Computed values

cubic Rh (rhodium) (space group Fm-3m), in tension along [100], other stresses relaxed by DFT-r2SCAN (remark: run without spin, though a magnetic state lies lower at the highest stress) => d(Rh–Rh) (most elongated Rh–Rh bond, tensile strain ε = 0%) 2.687 Å, d(Rh–Rh) (most elongated Rh–Rh bond, tensile strain ε = 1%) 2.697 Å, d(Rh–Rh) (most elongated Rh–Rh bond, tensile strain ε = 2.5%) 2.711 Å, d(Rh–Rh) (most elongated Rh–Rh bond, tensile strain ε = 5%) 2.738 Å, d(Rh–Rh) (most elongated Rh–Rh bond, tensile strain ε = 7.5%) 2.765 Å, d(Rh–Rh) (most elongated Rh–Rh bond, tensile strain ε = 10%) 2.793 Å